DFT results

1. beta-Ga2O3 (C2/m), chlorine-for-oxygen substitution adjacent to an aluminum-for-gallium substitution (Cl_O–Al_Ga): PBE0 binding energy Eb (Al_Ga⁰ + Cl_O⁺ → (Al_Ga-Cl_O)⁺, positive if bound) -0.05 eV
2. polar orthorhombic HfO2 (Pca2_1), hafnium monovacancy adjacent to a titanium-for-hafnium substitution (V_Hf–Ti_Hf): HSE (remark: Ti_Hf–v_Hf(-6) may not be converged; Ti_Hf–v_Hf can rearrange into a lower defect; v_Hf(-4) may not be converged; v_Hf can rearrange into a lower defect) binding energy Eb (Ti_Hf²⁻ + V_Hf⁴⁻ → (Ti_Hf-V_Hf)⁶⁻, positive if bound) -0.97 eV
3. bixbyite In2O3, silicon-for-indium substitution adjacent to a carbon-for-oxygen substitution (Si_In–C_O): HSE (remark: C_O–Si_In(+5) has rearranged away from the named sites; C_O–Si_In(+5) may not be converged; C_O(+6) may not be converged) binding energy Eb (EF at midgap, positive if bound) 0.64 eV
4. zincite (ZnO), copper-for-zinc substitution adjacent to a chlorine-for-oxygen substitution (Cu_Zn–Cl_O): HSE binding energy Eb (Cl_O⁺ + Cu_Zn⁰ → (Cl_O-Cu_Zn)⁺, positive if bound) 0.34 eV, binding energy Eb (Cl_O⁺ + Cu_Zn⁰ + e⁻ → (Cl_O-Cu_Zn)⁰, positive if bound) 0.81 eV
5. monoclinic ZrO2, scandium-for-zirconium substitution adjacent to a carbon-for-oxygen substitution (Sc_Zr–C_O): PBE0 (remark: C_O–Sc_Zr(+3) has rearranged away from the named sites; the host may rearrange around C_O(+4)) binding energy Eb (C_O⁴⁺ + Sc_Zr⁻ → (C_O-Sc_Zr)³⁺, positive if bound) 1.64 eV
6. beta-Si3N4, phosphorus-for-silicon substitution adjacent to a carbon-for-silicon substitution (P_Si–C_Si): PBE0 (remark: C_Si–P_Si(-5) can rearrange into a lower defect; C_Si–P_Si(-5) has rearranged away from the named sites; the host may rearrange around C_Si–P_Si(-5); C_Si–P_Si(-5) may not be converged; some electrons of C_Si–P_Si(-5) may be the host's own; some electrons of P_Si(-3) may be the host's own) binding energy Eb (C_Si²⁻ + P_Si³⁻ → (C_Si-P_Si)⁵⁻, positive if bound) 0.25 eV
7. 4H-SiC (P63mc), S on C's site next to interstitial C: HSE binding energy Eb (S_C²⁺ + C_i⁻ → (S_C-C_i)⁺, positive if bound) 1.14 eV
8. InGaZnO4 (P2/m), Mg on Zn's site next to interstitial H, an ordered alloy: HSE binding energy Eb (Mg_Zn⁰ + H_i⁺ → (Mg_Zn-H_i)⁺, positive if bound) 0.01 eV
9. HfZrO4 (hafnium zirconium oxide) (Pc), oxygen monovacancy adjacent to an yttrium-for-zirconium substitution (V_O–Y_Zr), ordered alloy structure: r²SCAN binding energy Eb (Y_Zr⁰ + V_O²⁺ → (Y_Zr-V_O)²⁺, positive if bound) 0.46 eV, binding energy Eb (Y_Zr⁻ + V_O²⁺ → (Y_Zr-V_O)⁺, positive if bound) 0.63 eV, binding energy Eb (Y_Zr⁻ + V_O⁺ → (Y_Zr-V_O)⁰, positive if bound) 0.51 eV, binding energy Eb (Y_Zr⁻ + V_O⁰ → (Y_Zr-V_O)⁻, positive if bound) -0.04 eV, binding energy Eb (Y_Zr⁻ + V_O²⁻ → (Y_Zr-V_O)³⁻, positive if bound) -0.23 eV
10. alpha-quartz SiO2, sulfur-for-oxygen substitution adjacent to a carbon-for-oxygen substitution (S_O–C_O): HSE (remark: C_O–S_O(-2) has rearranged away from the named sites) binding energy Eb (C_O²⁻ + S_O⁰ → (C_O-S_O)²⁻, positive if bound) 1.49 eV
11. A-type La2O3, silicon-for-lanthanum substitution adjacent to a nitrogen-for-oxygen substitution (Si_La–N_O): r²SCAN (remark: N_O–Si_La(+6) may not be converged; the host may rearrange around N_O(+5); N_O(+5) may not be converged) binding energy Eb (N_O⁵⁺ + Si_La⁺ → (N_O-Si_La)⁶⁺, positive if bound) 0.68 eV
12. α-Al2O3, chlorine-for-oxygen substitution adjacent to a calcium-for-aluminum substitution (Cl_O–Ca_Al): HSE binding energy Eb (EF at the VBM, positive if bound) 0.29 eV, binding energy Eb (EF at midgap, positive if bound) 1.02 eV, binding energy Eb (neutral defects, positive if bound) 8.14 eV
13. wurtzite GaN (P63mc), vacancy of Ga next to interstitial F: r²SCAN (remark: v_Ga–F_i(0) can rearrange into a lower defect; v_Ga–F_i can rearrange into a lower defect; F_i can rearrange into a lower defect) binding energy Eb (V_Ga⁺ + F_i⁻ → (V_Ga-F_i)⁰, positive if bound) 2.73 eV
14. wurtzite AlN (P63mc), O on N's site next to S on N's site: HSE binding energy Eb (O_N⁺ + S_N⁺ → (O_N-S_N)²⁺, positive if bound) -0.46 eV, binding energy Eb (O_N⁻ + S_N⁺ → (O_N-S_N)⁰, positive if bound) 1.23 eV
15. rutile SnO2 (P4_2/mnm), antimony-for-tin substitution adjacent to a nitrogen-for-oxygen substitution (Sb_Sn–N_O): HSE binding energy Eb (N_O⁰ + Sb_Sn⁺ → (N_O-Sb_Sn)⁺, positive if bound) 0.09 eV, binding energy Eb (N_O⁻ + Sb_Sn⁺ → (N_O-Sb_Sn)⁰, positive if bound) 0.82 eV